{"compound": "α-cristobalite SiO2(101) with 4.9 single silanols per nm²", "system": "C atom (bonded to 3 H and Al; C-Al 1.96 Å) of intact adsorbed AlMe3, coverage 0.61 per nm²", "method": "r2SCAN+rVV10", "shortest bond length C-H [Å]": 1.09, "longest bond length C-H [Å]": 1.10, "height above the adsorbate-free surface's top heavy atom [Å]": 3.0}